According to hybrid DFT (HSE06), K$_2$TeSe$_3$ (001) (P2$_1$/c) (slab thickness = 6.3 Å) has an electron affinity χ of 2.82 eV.
At the hybrid DFT (HSE06) level, Ir$_3$Ni (11$\bar{2}$0) (P$\bar{6}$m2) (slab thickness = 4.0 Å) shows a computed energy band gap of 0.00 eV.
At the TM level, substitutional Ag on the Ni site (site 3 of 4) in Co$_4$Ni$_2$Cu (P3m1) (25% Ag doping) shows a density of states within about 0.4 eV of the Fermi energy of 0.898 states/eV per atom, a spin polarisation near the Fermi level of -64.05 %, a total spin magnetic moment of the cell of 15.33 Bohr magnetons and a largest local spin magnetic moment μ$_{spin}$ of 1.797 Bohr magnetons.
At the hybrid DFT (HSE06) level, CaRuGa$_2$ (010) (Pnma) (slab thickness = 10.2 Å) shows a density of states within about 0.2 eV of the Fermi energy of 0.404 states/eV per atom.
According to hybrid DFT (HSE06), CoNi$_2$Al$_2$ (R$\bar{3}$m) has a computed energy band gap of 0.00 eV.
According to DFT (LDA), the (0001) face of TiAl (titanium aluminide) (R$\bar{3}$m) (slab thickness = 9.1 Å) has an electron work function of 4.54 eV.
At the DFT (PBEsol) level, Ca$_2$Rh$_2$Zn (100) (C2/c) (slab thickness = 14.1 Å) shows a density of states within about 0.2 eV of the Fermi energy of 0.556 states/eV per atom.
According to MACE-MPA-0 (machine-learned potential), Ba$_3$SrIr$_2$O$_9$ (P$\bar{3}$m1) has an elastic modulus C$_{44}$ of 47.49 GPa, a Γ-point frequency of the computational cell's topmost phonon branch of 715.6 cm^-1, a Poisson's ratio (Hill) of 0.272, a speed of sound (longitudinal, polycrystalline) of 4.454 km s⁻¹, a polycrystalline shear wave velocity of 2.494 km s⁻¹ and an elastic Debye temperature θ$_D$ of 323.8 K.